Simulation summary

Calculations on Fe₂PtAl₃ (space group P4/mmm) (+2% uniaxial strain along [100], other dimensions held) with HSEsol yield a computed VBM–CBM gap of 0.00 eV.
Calculations on HfTaTeSSe₂ (space group C2/m) with rev-vdW-DF2 yield a computed VBM–CBM gap of 0.00 eV.